r²SCAN+rVV10 gives the reaction ZrCl4 → ZrCl3* + Cl* (dissociative adsorption) on monoclinic-phase HfO₂(-111) with no adsorbates (1.31 nm² surface cell) a q_Bader of the reacting Hf atom at the TS of 2.71 e, a q_Bader of the reacting O atom at the TS of -1.29 e, a q_Bader of the reacting Zr atom at the TS of 2.48 e and a q_Bader of the reacting Cl atom at the TS of -0.71 e. r²SCAN+rVV10 gives the reaction O-HfCl3* + glycol → O-HfCl2(OCH2CH2OH)* + HCl (co-reactant's ligand exchange; following O-H* + HfCl4 → O-HfCl3* + HCl; the grafted Hf is bonded to one O and one OH of the surface) on α-cristobalite SiO2(101) with 4.9 single silanols per nm² (1.63 nm² cell) a q_Bader of the reacting Hf atom at the TS of 2.62 e, a q_Bader of the reacting Cl atom at the TS of -0.65 e, a q_Bader of the reacting O atom at the TS of -1.21 e and a q_Bader of the reacting H atom at the TS of 0.55 e.